Calculated properties

Formula & Symmetry & System & Theory & Remark & E$_{b}$,p (classical, CC diagram, q = 0 before capture) [eV] & Marcus barrier height for hole trapping at the defect with charge 0 [eV] \\
\hline
monoclinic HfO2 & P21/c & Sr on Hf's site next to interstitial H, net spin 0 μB at charge +1 and 1 μB at charge 0 & r2SCAN & one charge is never the lowest (negative U); the carrier changes its orbital on the way; the host also self-traps holes; from an extrapolated curve; such barriers missed their lab check, and real ones can be far lower & 0.93 & 1.04 \\